DFT results

the aqueous equilibrium C2H6NO2⁺ ⇌ C2H5NO2 + H⁺, ligand, in any protonation state: glycinate by PBE0-D3(BJ)/SMD//B3LYP-D4 with 12 explicit outer waters (remark: the method's mean absolute error on like measurements is 1.6 log units; a structure keeps a stray imaginary mode) -> pKa (25 °C) 0.4